Computed values

According to DFT-PBEsol, a substitutional P impurity at the S site in rhombohedral Ac2SH4 in R-3m, rhombohedral (sublattice concentration 1/7) has a calculated max. energy gap near E_F of 2.270 eV and a calculated E_LUMO − E_HOMO of 0.000 eV.
According to DFT-r2SCAN, neutral interstitial Bi in trigonal BaRhBiO6 in P312, trigonal (cell size N_atoms = 27) has a total spin magnetic moment of the cell of 1 μB and a largest single-site spin moment (m_max) of 0.203 μB.
At the HSE12 level, a substitutional Ga impurity at the Au site (next to 9 Au and 3 Sn) in zeta′-Au5Sn (sublattice concentration 1/20) (remark: doubtful) shows a density of states within about 0.4 eV of the Fermi energy of 0.208 states/eV per atom.
At the DFT-r2SCAN level, orthorhombic NiCo2Ge2 in Pmma, orthorhombic shows a density of states within about 0.4 eV of the Fermi energy of 0.634 states/eV per atom.
At the SCAN level, the (010) facet of orthorhombic Mg2MnGaN4 in Pmn21, orthorhombic (11.4 Å thick layer) shows a net magnetization of 0.25 μ_B/atom.
At the r2SCAN+D3(BJ) level, As substituting for Se (site 4 of 5) in Mo3VS3Se5 in P3m1 (1 in 15) shows a ΔE_sub of 1.62 eV.
According to r2SCAN+D3(BJ), a free-standing 2D crystal of orthorhombic Pd2S3 in Pmmn, orthorhombic (layer count 1) has a cleaving energy of 0.31 J/m^2.
According to PET-OMat-S (machine-learned potential), orthorhombic Fe3B in Pnma has an atomic volume of 9.8 Å³/atom.